First-principles data

## GaAl2In3P6 (C2/m, No. 12)
DFT (LDA) results
remark: doubtful: it includes the strain energy of another functional's geometry
ΔEf: -0.1 eV/atom

## CdBaSr2 (P4mm, No. 99)
hybrid DFT (HSE06) results
mean density of states in a window of roughly ±0.2 eV centred on EF: 1.064 states/eV per atom
⟨vF⟩: 2.296 10⁵ m/s

## Ta2Mo3VC3 (P3m1), on the lattice of Ta2Nb3VC3
r2SCAN+D3(BJ) results
theoretical energy band gap: 0.0 eV

## HfCuTlSe3 (Cmcm, No. 63)
DFT-PBEsol results
bulk modulus B0: 44 GPa

## zincblende ZnS (F-43m, No. 216), shear strain of +4.5% between the [110] and [001] directions
DFT-PBEsol results
lowest optical-branch frequency at the BZ center (negative for an imaginary mode): 274.8 cm-1
directionally averaged lattice thermal conductivity κL at 300 K: 37.65 W/(m·K)
isotropic average of the lattice thermal conductivity tensor at 300 K in the absence of isotopic disorder: 42.77 W/(m·K)
experiment: unstrained ZnS (cubic, F-43m): thermal conductivity 27 W/(m K) (300 K)

## KN3 (R-3m)
DFT-PBEsol results
ΔEf: -0.2 eV/atom
experiment: KN3 (I4/mcm): formation enthalpy -0.33 kcal/mol

## Li7Ni (Fm-3m, No. 225)
hybrid DFT (HSE06) results
theoretical energy band gap: 0.0 eV

## Ag3Pt (Pm-3m, No. 221), under uniaxial strain of +1% in the [111] direction
AM05 results
mean density of states in a window of roughly ±0.2 eV centred on EF: 0.331 states/eV per atom
⟨vF⟩: 8.521 10⁵ m/s
energy relative to the unstrained structure: 0.685 meV/atom
applied uniaxial stress (σ > 0 for tension): 1.560 GPa

## V2CO (P4/mmm, No. 123)
r2SCAN-L results
remark: not the ground state; doubtful
volume per atom: 9 Å³/atom

## NiTi2La (P4/mmm, No. 123)
DFT (r2SCAN) results
lowest optical-branch frequency at the BZ center (negative for an imaginary mode): 68.48 cm-1

## CrAu2O2 (P-3m1, No. 164)
MS-PBEl results
remark: doubtful: the k-mesh, or the interpolation on it, may be too coarse
net magnetic moment μ: 0.5 μ_B/atom

## ordered BaW0.5Mo0.5O4 (I-4, No. 82)
DFT-PBEsol results
ΔEf: -2.6 eV/atom

## ordered Ge0.3Si0.7 (R3m, No. 160), (0001) plane strained biaxially by -0.75%
DFT (r2SCAN) results
theoretical minimum direct energy gap: 1.588 eV

## AgKC2 (P4/mmm, No. 123), -2.25% (110) biaxial strain, out-of-plane dimension fixed
DFT-PBEsol results
theoretical minimum direct energy gap: 2.343 eV

## LuCoH6 (R-3m), +0.75% biaxial strain in the (0001) plane
hybrid DFT (HSE06) results
theoretical minimum direct energy gap: 3.375 eV

## AlCu2BSe4 (I-4, No. 82)
DFT-PBEsol results
single-crystal elastic constant C13: 69.63 GPa
single-crystal elastic constant C33: 121.8 GPa
single-crystal elastic constant C44: 49.72 GPa
Poisson's ratio (Voigt–Reuss–Hill average): 0.305
polycrystalline longitudinal sound velocity: 5.077 km/s
polycrystalline transverse sound velocity: 2.687 km/s

## ordered Cd0.25Hg0.75Se0.25S0.5Te0.25 (Cm, No. 8)
PET-MAD-S 1.6 (machine-learned potential) results
bulk modulus B0: 48 GPa

## ordered Cd0.25Zn0.75Se0.5S0.25Te0.25 (Cm, No. 8)
hybrid DFT (HSE06) results
lowest optical-branch frequency at the BZ center (negative for an imaginary mode): 56.50 cm-1

## ZnSr3O4 (Cmmm, No. 65)
DFT-PBEsol results
remark: doubtful
directional harmonic mean hole mass ⟨1/mh*⟩⁻¹: 1.130 mₑ

## NaLiSO4 (I-4, No. 82)
MACE-MPA-0 (machine-learned potential) results
lowest optical-branch frequency at the BZ center (negative for an imaginary mode): 106.7 cm-1

## InTi2Hf2 (Immm, No. 71)
DFT (r2SCAN) results
volume per atom: 20 Å³/atom

## ordered Ga0.8Al0.2P0.8As0.2 (I-4m2, No. 119)
DD-r2SCANH results
theoretical minimum direct energy gap: 2.250 eV

## CuIn3P2Se2 (P-4m2)
PET-OMAD-S (machine-learned potential) results
bulk modulus B0: 62 GPa

## ordered In0.25Al0.75N (P3m1, No. 156), (0001) plane strained biaxially by +2.4%
DFT-PBEsol results
energy relative to the unstrained structure: 14.52 meV/atom
average in-plane stress (tensile positive): 8.046 GPa